Computed values

monoclinic HfO$_{2}$ in P2$_{1}$/c, Cu in an interstitial position ($\mathrm{Cu_{i}}$), most favourable atomic arrangement for each defect charge / hybrid DFT (HSE06) (remark: not checked against measurements) / lowest principal value of the defect elastic dipole, q = +1, Fermi energy at the valence-band maximum (expansion positive): 3.9 eV / middle principal elastic dipole moment at charge +1, Fermi level at VBM (sign convention: positive expands the crystal): 8.1 eV / highest elastic dipole principal value for the defect with charge +1, Fermi level at the top of the valence band (expansion positive): 12.9 eV